Relaxed structures from a DFT study of a Ga vacancy near the interface of SiO2 on GaN(1-100)

They can include metastable forms and reference structures, such as a clean host or a free molecule. Learned potentials proposed many of the starting structures, and made any amorphous part.

A periodic cell (Ga79H4N80O70Si35, charge +1), relaxed in HSE06:
268
Lattice="12.7344 0 0 0 10.3688 0 -0.7418 0.9081 25.2844" pbc="T T T"
N 10.91 5.372 0.373
N 4.546 4.768 0.647
Ga 1.405 8.014 0.588
N 10.824 9.736 0.627
N 1.467 10.003 0.615
N 7.745 4.516 0.674
N 1.371 4.623 0.731
Ga 7.725 2.588 0.826
Ga 4.574 2.821 0.816
Ga 7.653 7.93 0.804
Ga 4.532 7.985 0.827
N 4.62 9.945 0.833
Ga 1.303 2.663 0.907
N 7.67 9.894 0.934
Ga 10.898 7.701 0.988
Ga 12.516 0.148 1.484
Ga 9.338 5.318 1.536
Ga 12.503 5.401 1.463
Ga 2.949 5.407 1.615
N 12.625 7.361 1.646
Ga 9.333 0.099 1.696
Ga 3.001 0.216 1.723
N 3.002 2.154 1.726
Ga 6.158 5.337 1.658
N 2.893 7.359 1.676
O 9.226 1.993 1.831
N 6.139 2.149 1.803
N 6.093 7.277 1.751
N 9.221 7.273 1.766
Ga 6.134 0.212 1.856
Ga 12.561 2.741 3.347
N 12.501 4.716 3.318
N 9.349 4.694 3.391
N 2.973 4.753 3.45
N 12.521 9.938 3.369
Ga 2.993 2.798 3.537
Ga 9.352 2.761 3.543
N 6.155 4.734 3.494
Ga 2.935 7.96 3.517
Ga 12.556 7.971 3.483
N 2.967 9.916 3.515
N 9.352 9.895 3.526
Ga 6.168 2.79 3.594
Ga 6.133 7.938 3.571
Ga 9.307 7.941 3.568
N 6.146 9.891 3.621
N 10.984 2.134 4.34
Ga 1.349 5.366 4.347
Ga 10.945 5.353 4.333
Ga 1.362 0.206 4.383
Ga 10.96 0.18 4.384
N 1.371 2.156 4.387
Ga 4.551 5.386 4.415
Ga 7.767 5.362 4.394
N 1.359 7.321 4.438
N 10.957 7.314 4.392
Ga 4.542 0.192 4.478
Ga 7.764 0.182 4.466
N 4.563 2.146 4.462
N 7.773 2.136 4.464
N 4.52 7.33 4.451
N 7.732 7.307 4.472
Ga 1.365 2.794 6.229
Ga 10.953 2.787 6.212
N 1.362 4.747 6.192
N 4.561 4.748 6.244
N 7.763 4.74 6.232
N 10.938 4.741 6.182
Ga 10.958 7.962 6.249
N 1.367 9.928 6.212
N 10.953 9.921 6.214
Ga 4.563 2.796 6.283
Ga 7.764 2.788 6.286
Ga 1.375 7.972 6.274
Ga 4.538 7.972 6.292
Ga 7.745 7.964 6.3
N 4.546 9.922 6.286
N 7.759 9.916 6.281
N 2.954 2.156 7.145
N 12.517 2.151 7.142
Ga 2.952 5.39 7.144
Ga 12.517 5.386 7.147
N 6.166 2.154 7.173
N 9.371 2.153 7.162
Ga 6.165 5.386 7.161
Ga 9.359 5.379 7.152
N -0.201 7.338 7.207
N 2.949 7.342 7.217
N 6.137 7.335 7.188
N 9.367 7.332 7.161
Ga -0.206 10.564 7.158
Ga 2.948 10.57 7.171
Ga 6.151 10.566 7.175
Ga 9.365 10.565 7.158
Ga -0.225 2.804 8.976
Ga 2.962 2.804 8.973
Ga 6.167 2.809 9.002
Ga 9.349 2.802 9.014
N -0.219 4.76 8.983
N 2.954 4.761 8.97
N 6.17 4.761 8.995
N 9.356 4.752 8.989
Ga 6.139 7.983 9.025
Ga 9.373 7.983 8.995
N -0.204 9.933 8.984
N 2.956 9.938 8.992
N 6.146 9.933 8.99
N 9.355 9.94 8.984
Ga -0.178 7.985 9.063
Ga 2.956 7.994 9.072
N 1.366 2.151 9.855
N 4.566 2.158 9.868
N 7.748 2.185 9.945
N 10.936 2.173 9.931
Ga 1.372 5.426 9.909
Ga 4.555 5.412 9.879
Ga 7.771 5.377 9.934
Ga 10.933 5.385 9.945
N 7.767 7.331 9.862
N 10.955 7.339 9.948
Ga 1.379 10.555 9.934
Ga 4.551 10.566 9.913
Ga 7.741 10.597 9.873
Ga 10.947 10.582 9.904
N 4.548 7.362 9.989
N 1.399 7.372 10.08
Ga 1.374 2.853 11.636
Ga 7.776 8.018 11.646
Ga 4.551 2.828 11.668
N 1.365 4.815 11.716
N 4.558 4.784 11.678
N 4.534 9.94 11.729
N 10.95 9.935 11.713
N 7.724 9.961 11.668
Ga 7.717 2.814 11.813
Ga 10.94 2.83 11.77
N 7.789 4.756 11.793
N 10.91 4.777 11.792
Ga 10.964 7.989 11.769
N 1.386 9.913 11.751
Ga 4.578 8.006 11.853
Ga 1.416 7.996 12.016
N 2.946 2.209 12.513
N -0.17 2.132 12.606
N 9.34 2.128 12.632
Ga 6.147 5.364 12.643
N 6.255 7.319 12.61
N 9.327 7.413 12.639
Ga 9.329 10.563 12.585
N 6.093 2.126 12.722
Ga -0.211 5.357 12.742
Ga 2.986 5.395 12.668
Ga -0.201 10.534 12.677
Ga 6.138 10.532 12.662
Ga 2.959 10.598 12.712
Ga 9.347 5.436 12.79
N -0.237 7.313 12.899
N 3.107 7.362 13.106
H 9.375 2.393 13.616
Si 0.032 2.751 14.235
Si 2.884 2.839 14.159
O -0.173 4.332 14.238
O 2.873 4.424 14.162
O 5.956 4.402 14.167
Si 9.229 8.167 14.248
O 6.113 9.528 14.182
O 9.17 9.759 14.18
H 2.872 10.257 14.191
Si 5.742 2.832 14.321
Si 6.387 7.958 14.254
O -0.232 9.617 14.252
Si 12.158 8.079 14.498
O 9.492 5.09 14.57
O 1.496 2.269 14.766
O 4.265 2.326 14.806
O 5.217 7.09 14.949
Si 3.647 7.508 14.886
O 7.842 7.59 14.884
O 10.62 7.75 14.929
O 11.615 1.968 15.057
O 6.662 2.2 15.451
O 0.196 7.416 15.74
O 3.708 8.943 15.689
O 2.859 6.481 15.841
Si 9.36 4.81 16.143
O 7.881 4.264 16.46
Si 11.373 2.407 16.588
O 10.396 3.659 16.605
Si 7.269 2.833 16.799
O 8.315 1.681 17.13
O 0.067 2.82 17.199
O 9.588 5.986 17.23
Si 3.911 9.21 17.291
Si 0.14 7.635 17.352
O 10.808 1.19 17.486
Si 2.802 6.461 17.468
O 0.479 9.197 17.568
O 2.833 10.361 17.669
O 1.258 6.611 17.93
O 3.614 7.766 17.975
O 5.3 9.659 18.021
O 6.305 3.065 18.056
O 3.479 5.16 18.134
O 11.499 7.393 18.132
Si 9.381 1.307 18.233
Si 1.471 10.056 18.488
Si 10.111 6.708 18.562
Si 0.476 2.585 18.739
O 8.958 10.285 18.847
O 0.781 1.029 19.019
O 1.759 3.446 19.016
O 8.961 7.735 19.034
O 9.446 2.501 19.34
Si 3.148 4.111 19.324
Si 5.81 2.649 19.522
O 4.239 2.954 19.499
Si 5.639 9.931 19.605
O 12.037 3.155 19.684
O 1.867 9.11 19.722
O 6.077 1.098 19.805
Si 8.554 9.077 19.801
O 10.408 5.838 19.918
O 6.952 9.077 20.077
Si 10.681 2.661 20.377
O 4.329 9.684 20.55
O 6.547 3.455 20.727
O 11 1.135 20.809
O 3.025 4.827 20.756
Si 2.951 8.872 20.874
O 3.415 7.353 21.008
O 9.49 9.278 21.136
O 8.175 5.467 21.215
Si 9.792 5.34 21.325
O 5.458 5.768 21.295
O 10.25 3.776 21.484
Si 3.857 5.929 21.548
Si 6.737 4.809 21.567
Si 10.79 10.137 21.61
O 12.084 9.153 21.693
O 2.071 9.214 22.189
O 10.325 6.193 22.67
Si 0.573 9.373 22.769
O 3.413 5.759 23.112
O 10.52 10.742 23.097
O 0.317 10.947 23.14
O 6.776 4.617 23.194
O 2.62 0.969 23.883
O 8.158 6.729 23.901
O 8.103 10.513 23.853
O 5.429 11.006 23.901
O 5.571 6.711 24.147
Si 9.749 6.818 24.064
O 0.388 8.487 24.117
N 9.801 3.697 24.227
Si 1.087 1.325 24.31
Si 6.89 5.824 24.25
O 9.933 8.522 24.306
Si 9.624 10.196 24.253
Si 3.984 6.55 24.384
Si 4.054 1.267 24.526
O 0.729 2.867 24.514
O 3.434 8.033 24.548
Si 6.893 0.968 24.551
O 7.263 2.511 24.624
O 4.213 2.853 24.578
N 10.531 2.961 24.554
H 6.845 8.572 24.597
H 0.674 5.718 25.012

A periodic cell (Ga79H4N80O70Si35, charge +1), relaxed in HSE06:
268
Lattice="12.7344 0 0 0 10.3688 0 -0.7418 0.9081 25.2844" pbc="T T T"
N 10.894 5.381 0.373
N 4.543 4.768 0.645
Ga 1.404 8.007 0.587
N 10.835 9.755 0.62
N 1.477 9.991 0.614
N 7.74 4.526 0.673
N 1.366 4.619 0.728
Ga 7.726 2.598 0.829
Ga 4.573 2.82 0.813
Ga 7.652 7.941 0.801
Ga 4.531 7.986 0.828
N 4.626 9.946 0.833
Ga 1.306 2.659 0.887
N 7.677 9.904 0.932
Ga 10.898 7.71 0.985
Ga 12.532 0.161 1.491
Ga 9.33 5.33 1.538
Ga 12.493 5.396 1.456
Ga 2.944 5.404 1.613
N 12.622 7.357 1.644
Ga 9.341 0.109 1.692
Ga 3.006 0.215 1.721
N 3 2.154 1.724
Ga 6.154 5.342 1.657
N 6.094 7.281 1.75
N 2.892 7.355 1.677
O 9.231 2.003 1.827
N 6.137 2.154 1.802
N 9.22 7.286 1.765
Ga 6.139 0.216 1.854
N 12.498 4.713 3.314
Ga 12.558 2.742 3.355
N 9.346 4.7 3.391
N 2.971 4.752 3.448
N 12.524 9.937 3.37
Ga 2.992 2.798 3.534
Ga 9.351 2.766 3.541
N 6.153 4.738 3.493
Ga 2.934 7.959 3.516
Ga 12.556 7.971 3.48
N 2.969 9.915 3.515
N 9.354 9.901 3.522
Ga 6.165 2.793 3.593
Ga 6.133 7.941 3.57
Ga 9.307 7.948 3.567
N 6.147 9.894 3.619
N 10.981 2.136 4.341
Ga 1.348 5.365 4.344
Ga 10.943 5.356 4.332
Ga 1.364 0.204 4.383
Ga 10.961 0.181 4.383
N 1.37 2.155 4.386
Ga 4.548 5.388 4.413
Ga 7.764 5.366 4.394
N 1.358 7.32 4.437
N 10.956 7.317 4.391
Ga 4.543 0.193 4.477
Ga 7.765 0.185 4.464
N 4.561 2.147 4.461
N 7.773 2.139 4.462
N 4.52 7.331 4.45
N 7.732 7.311 4.471
Ga 1.365 2.795 6.228
Ga 10.951 2.789 6.213
N 1.36 4.747 6.19
N 4.56 4.749 6.243
N 7.762 4.742 6.231
N 10.937 4.742 6.181
Ga 10.957 7.963 6.248
N 1.367 9.929 6.212
N 10.953 9.922 6.214
Ga 4.562 2.797 6.282
Ga 7.763 2.791 6.285
Ga 1.374 7.972 6.273
Ga 4.537 7.973 6.291
Ga 7.744 7.966 6.299
N 4.546 9.923 6.285
N 7.759 9.919 6.28
N 2.954 2.157 7.144
N 12.516 2.151 7.141
Ga 2.95 5.391 7.143
Ga 12.516 5.387 7.146
N 6.165 2.155 7.172
N 9.37 2.155 7.162
Ga 6.164 5.387 7.16
Ga 9.358 5.381 7.151
N -0.201 7.339 7.206
N 2.948 7.343 7.216
N 6.137 7.337 7.187
N 9.367 7.333 7.161
Ga -0.206 10.565 7.158
Ga 2.948 10.571 7.17
Ga 6.151 10.568 7.174
Ga 9.365 10.566 7.158
Ga -0.226 2.804 8.976
Ga 2.961 2.805 8.972
Ga 6.166 2.81 9.002
Ga 9.348 2.803 9.013
N -0.22 4.761 8.982
N 2.953 4.761 8.969
N 6.169 4.762 8.995
N 9.355 4.753 8.988
Ga 6.139 7.984 9.024
Ga 9.373 7.984 8.994
N -0.204 9.934 8.983
N 2.956 9.939 8.992
N 6.146 9.934 8.989
N 9.355 9.941 8.983
Ga -0.179 7.985 9.063
Ga 2.955 7.994 9.071
N 1.366 2.152 9.854
N 4.565 2.158 9.867
N 7.747 2.186 9.945
N 10.935 2.173 9.93
Ga 1.371 5.427 9.908
Ga 4.554 5.413 9.878
Ga 7.77 5.378 9.934
Ga 10.932 5.386 9.944
N 7.766 7.331 9.861
N 10.955 7.339 9.947
Ga 1.378 10.555 9.933
Ga 4.551 10.567 9.912
Ga 7.74 10.598 9.873
Ga 10.947 10.583 9.903
N 4.547 7.363 9.988
N 1.399 7.372 10.079
Ga 1.373 2.853 11.635
Ga 7.775 8.019 11.645
Ga 4.551 2.828 11.668
N 1.364 4.816 11.715
N 4.557 4.784 11.678
N 4.534 9.94 11.728
N 10.95 9.935 11.713
N 7.723 9.962 11.668
Ga 7.716 2.814 11.813
Ga 10.939 2.83 11.77
N 7.788 4.757 11.792
N 10.909 4.778 11.791
Ga 10.963 7.989 11.768
N 1.386 9.913 11.75
Ga 4.578 8.007 11.853
Ga 1.416 7.996 12.016
N 2.945 2.21 12.512
N -0.17 2.131 12.605
N 9.339 2.128 12.632
Ga 6.146 5.365 12.643
N 6.255 7.319 12.61
N 9.327 7.413 12.638
Ga 9.329 10.564 12.585
N 6.092 2.127 12.722
Ga -0.212 5.356 12.742
Ga 2.985 5.395 12.667
Ga -0.202 10.534 12.676
Ga 6.137 10.533 12.662
Ga 2.959 10.599 12.712
Ga 9.347 5.436 12.79
N -0.238 7.312 12.898
N 3.107 7.362 13.106
H 9.374 2.394 13.616
Si 0.03 2.75 14.235
Si 2.883 2.839 14.158
O -0.176 4.331 14.238
O 2.871 4.424 14.161
O 5.955 4.403 14.166
Si 9.229 8.167 14.248
O 6.112 9.528 14.182
O 9.17 9.759 14.18
H 2.872 10.258 14.191
Si 5.74 2.833 14.321
Si 6.386 7.958 14.254
O -0.232 9.616 14.251
Si 12.158 8.078 14.498
O 9.49 5.089 14.57
O 1.495 2.269 14.765
O 4.263 2.327 14.806
O 5.217 7.089 14.949
Si 3.646 7.507 14.886
O 7.842 7.591 14.884
O 10.62 7.75 14.928
O 11.616 1.962 15.054
O 6.658 2.202 15.454
O 0.196 7.413 15.739
O 3.707 8.942 15.689
O 2.86 6.48 15.842
Si 9.36 4.806 16.142
O 7.88 4.265 16.461
Si 11.371 2.4 16.586
O 10.39 3.649 16.599
Si 7.27 2.831 16.8
O 8.319 1.679 17.122
O 0.062 2.818 17.2
O 9.596 5.978 17.231
Si 3.911 9.209 17.291
Si 0.141 7.633 17.351
O 10.807 1.182 17.483
Si 2.802 6.46 17.469
O 0.482 9.196 17.564
O 2.835 10.362 17.669
O 1.257 6.609 17.929
O 3.613 7.766 17.975
O 5.3 9.657 18.022
O 6.314 3.06 18.063
O 3.48 5.162 18.139
O 11.5 7.395 18.132
Si 9.379 1.303 18.23
Si 1.472 10.055 18.486
Si 10.113 6.707 18.562
Si 0.474 2.582 18.738
O 8.949 10.285 18.846
O 0.779 1.027 19.017
O 1.76 3.443 19.007
O 8.959 7.733 19.024
O 9.447 2.499 19.334
Si 3.148 4.106 19.323
Si 5.811 2.644 19.526
O 4.241 2.951 19.496
Si 5.638 9.926 19.607
O 12.039 3.151 19.688
O 1.866 9.11 19.72
O 6.075 1.093 19.81
Si 8.553 9.073 19.797
O 10.411 5.845 19.923
O 6.952 9.071 20.077
Si 10.679 2.656 20.376
O 4.328 9.675 20.551
O 6.546 3.447 20.734
O 10.997 1.128 20.804
O 3.021 4.814 20.76
Si 2.951 8.86 20.869
O 3.417 7.34 20.989
O 9.494 9.268 21.129
O 8.171 5.466 21.204
Si 9.787 5.338 21.323
O 5.453 5.757 21.3
O 10.243 3.774 21.479
Si 3.852 5.921 21.546
Si 6.737 4.805 21.568
Si 10.795 10.126 21.601
O 12.09 9.141 21.682
O 2.071 9.186 22.189
O 10.31 6.176 22.682
Si 0.574 9.354 22.765
O 3.402 5.762 23.11
O 10.539 10.723 23.09
O 0.328 10.929 23.137
O 6.792 4.623 23.195
O 8.111 10.532 23.849
O 2.636 0.937 23.874
O 8.149 6.743 23.899
O 5.438 11.009 23.899
O 5.563 6.713 24.139
Si 9.74 6.829 24.066
O 0.383 8.472 24.116
N 10.067 2.975 24.176
Si 6.885 5.835 24.249
Si 9.63 10.211 24.249
Si 1.106 1.3 24.306
O 9.927 8.531 24.307
Si 3.977 6.552 24.382
Si 6.899 0.982 24.549
Si 4.06 1.261 24.523
O 0.757 2.843 24.505
N 10.829 3.663 24.536
O 3.429 8.035 24.549
O 7.247 2.529 24.623
O 4.199 2.849 24.573
H 6.84 8.583 24.594
H 0.665 5.717 25.01

A periodic cell (Ga79H4N80O70Si35, net moment 1 μB), relaxed in HSE06:
268
Lattice="12.7344 0 0 0 10.3688 0 -0.7418 0.9081 25.2844" pbc="T T T"
N 7.77 4.533 0.647
N 4.587 4.783 0.649
Ga 1.413 8.017 0.606
N 10.827 9.707 0.607
N 1.497 9.988 0.589
Ga 1.355 2.739 0.744
N 11.019 5.044 0.75
Ga 7.767 2.602 0.827
Ga 4.603 2.827 0.817
N 1.439 4.691 0.764
Ga 7.692 7.935 0.806
Ga 4.554 8.013 0.842
N 4.646 9.967 0.838
N 7.703 9.9 0.928
Ga 10.941 7.739 0.987
Ga 12.543 0.239 1.489
Ga 9.331 5.29 1.602
Ga 2.995 5.429 1.633
Ga 9.373 0.111 1.694
Ga 2.996 0.25 1.705
N 12.614 2.082 1.68
N 3.028 2.188 1.698
Ga 6.186 5.349 1.656
Ga 12.623 5.33 1.698
N 12.637 7.319 1.665
N 2.925 7.377 1.691
N 6.176 2.163 1.798
N 6.126 7.291 1.754
N 9.268 7.252 1.753
Ga 6.163 0.225 1.852
O 9.215 1.99 1.87
Ga 12.536 2.737 3.422
N 12.534 9.91 3.394
Ga 2.98 2.8 3.516
N 6.18 4.744 3.498
N 9.356 4.693 3.458
N 12.563 4.713 3.519
N 3 4.764 3.473
Ga 2.953 7.982 3.523
Ga 12.573 7.973 3.502
N 2.98 9.936 3.51
N 9.371 9.891 3.528
Ga 6.182 2.795 3.593
Ga 9.372 2.756 3.575
Ga 6.155 7.948 3.573
Ga 9.337 7.936 3.566
N 6.163 9.902 3.622
Ga 1.365 0.216 4.38
Ga 10.983 0.176 4.394
N 10.963 2.126 4.429
N 1.397 2.159 4.437
Ga 1.404 5.374 4.426
Ga 4.573 5.392 4.42
Ga 7.779 5.366 4.42
Ga 10.964 5.356 4.394
N 10.969 7.314 4.421
Ga 4.551 0.207 4.469
Ga 7.784 0.186 4.465
N 7.776 2.138 4.485
N 4.572 2.16 4.46
N 1.39 7.33 4.462
N 4.543 7.34 4.459
N 7.754 7.313 4.477
Ga 1.387 2.795 6.25
N 10.944 4.744 6.244
N 1.383 9.937 6.231
N 10.96 9.922 6.241
Ga 4.571 2.802 6.279
Ga 7.77 2.792 6.299
Ga 10.952 2.787 6.253
N 7.769 4.746 6.261
N 1.397 4.751 6.263
N 4.578 4.757 6.259
Ga 1.393 7.986 6.285
Ga 4.553 7.983 6.292
Ga 7.76 7.972 6.301
Ga 10.97 7.968 6.264
N 4.558 9.933 6.287
N 7.769 9.923 6.29
N -0.204 2.157 7.173
N 2.978 2.162 7.174
N 6.17 2.161 7.189
N 9.365 2.158 7.201
Ga -0.199 5.391 7.172
Ga 2.98 5.4 7.175
Ga 6.173 5.394 7.173
Ga 9.364 5.386 7.176
N -0.183 7.344 7.225
N 6.151 7.345 7.198
N 9.375 7.338 7.179
N 2.97 7.353 7.235
Ga -0.193 10.572 7.166
Ga 2.962 10.58 7.175
Ga 6.16 10.575 7.175
Ga 9.373 10.572 7.168
Ga -0.215 2.812 8.991
Ga 2.975 2.812 8.988
Ga 6.169 2.816 9.011
Ga 9.348 2.81 9.033
N -0.207 4.768 9.012
N 2.972 4.769 9.003
N 6.172 4.768 9.011
N 9.357 4.76 9.016
Ga 6.147 7.994 9.028
Ga 9.378 7.993 9.002
N -0.195 9.942 9.001
N 2.968 9.948 9.007
N 6.152 9.942 9
N 9.358 9.948 9.002
Ga -0.168 7.995 9.068
Ga 2.97 8.005 9.079
N 1.377 2.161 9.874
N 4.575 2.165 9.892
N 10.94 2.182 9.947
Ga 1.384 5.436 9.921
Ga 4.566 5.422 9.899
Ga 7.769 5.387 9.939
Ga 10.941 5.395 9.949
N 7.771 7.34 9.874
Ga 1.389 10.566 9.94
Ga 4.559 10.575 9.923
Ga 7.745 10.606 9.883
Ga 10.953 10.593 9.908
N 7.746 2.191 9.966
N 10.963 7.349 9.955
N 4.559 7.372 10.006
N 1.412 7.382 10.091
Ga 1.376 2.864 11.646
Ga 4.552 2.836 11.684
N 1.37 4.826 11.73
N 4.562 4.791 11.701
Ga 7.776 8.029 11.651
N 4.538 9.947 11.745
N 10.953 9.948 11.722
N 7.726 9.972 11.684
Ga 7.713 2.821 11.825
Ga 10.939 2.841 11.777
N 7.778 4.763 11.793
N 10.916 4.788 11.796
Ga 10.967 8.004 11.766
N 1.392 9.925 11.763
Ga 4.583 8.013 11.864
Ga 1.425 8.007 12.013
N 2.944 2.22 12.531
N -0.171 2.148 12.62
N 9.34 2.139 12.644
N 6.26 7.326 12.623
N 9.331 7.42 12.637
Ga 9.333 10.575 12.595
N 6.091 2.133 12.744
Ga -0.209 5.373 12.741
Ga 2.987 5.401 12.68
Ga 6.15 5.37 12.66
Ga 6.14 10.539 12.676
Ga -0.198 10.55 12.678
Ga 2.962 10.608 12.724
Ga 9.341 5.443 12.757
N -0.229 7.33 12.893
N 3.113 7.363 13.122
H 9.377 2.415 13.624
Si 0.02 2.777 14.244
Si 2.873 2.848 14.173
O -0.172 4.359 14.246
O 2.865 4.433 14.177
O 5.954 4.407 14.187
Si 9.239 8.169 14.246
O 6.121 9.534 14.199
O 9.185 9.761 14.189
H 2.873 10.274 14.205
Si 5.731 2.838 14.338
Si 6.393 7.964 14.263
O -0.241 9.637 14.257
O 9.421 5.002 14.511
Si 12.168 8.092 14.486
O 1.48 2.284 14.78
O 4.252 2.337 14.826
Si 3.652 7.496 14.897
O 7.852 7.594 14.884
O 10.635 7.739 14.913
O 5.228 7.093 14.965
O 11.577 2.025 15.06
O 6.636 2.195 15.476
O 0.226 7.437 15.72
O 3.701 8.935 15.69
O 2.879 6.467 15.865
Si 9.297 4.822 16.091
O 7.842 4.263 16.488
Si 11.344 2.476 16.59
O 10.365 3.731 16.631
Si 7.255 2.818 16.819
O 9.495 6.12 17.028
O 8.329 1.68 17.105
O 0.045 2.891 17.181
Si 0.137 7.644 17.331
Si 3.901 9.209 17.289
O 10.813 1.244 17.489
Si 2.795 6.462 17.491
O 0.456 9.208 17.572
O 2.825 10.367 17.649
O 1.245 6.622 17.927
O 3.593 7.777 17.989
O 5.295 9.639 18.017
O 6.32 3.02 18.1
O 11.474 7.37 18.059
Si 9.376 1.293 18.223
O 3.468 5.177 18.19
Si 10.061 6.694 18.412
Si 1.458 10.085 18.47
Si 0.435 2.628 18.722
O 8.974 10.239 18.776
O 0.782 1.077 18.965
O 1.674 3.54 19.037
O 8.989 7.713 19.049
Si 3.12 4.076 19.331
O 9.391 2.441 19.371
O 4.142 2.842 19.354
Si 5.717 2.586 19.52
O 10.279 5.606 19.596
Si 5.629 9.87 19.611
O 11.974 3.158 19.654
O 1.843 9.163 19.719
O 6.011 1.047 19.833
Si 8.577 9.071 19.785
O 6.974 9.056 20.055
Si 10.644 2.651 20.384
O 4.338 9.545 20.553
O 11.026 1.141 20.816
O 6.329 3.415 20.769
O 3.102 4.678 20.818
Si 2.915 8.798 20.849
O 3.266 7.237 20.887
O 8.056 5.372 20.998
Si 9.673 5.307 21.059
O 9.493 9.32 21.12
O 5.421 5.819 21.309
O 10.184 3.799 21.445
Si 6.651 4.789 21.535
Si 3.815 5.899 21.552
Si 10.809 10.146 21.623
O 12.079 9.131 21.704
O 10.166 6.441 22.146
O 2.069 9.116 22.184
Si 0.582 9.334 22.781
O 3.384 5.804 23.119
O 10.539 10.751 23.103
O 0.365 10.916 23.109
O 6.803 4.621 23.154
Si 9.749 6.893 23.639
O 8.161 6.736 23.793
O 8.111 10.52 23.821
O 2.678 0.908 23.853
O 5.469 11.031 23.9
O 5.584 6.701 24.112
O 0.399 8.47 24.133
Si 6.915 5.833 24.217
Si 9.625 10.197 24.247
Si 1.142 1.294 24.283
O 9.912 8.506 24.26
O 0.851 2.85 24.402
Si 4.002 6.569 24.392
Si 6.931 0.99 24.55
Si 4.082 1.269 24.524
O 7.334 2.528 24.624
O 4.228 2.858 24.569
O 3.477 8.059 24.558
H 6.888 8.547 24.604
N 10.663 6.011 24.749
H 0.581 5.933 25.091
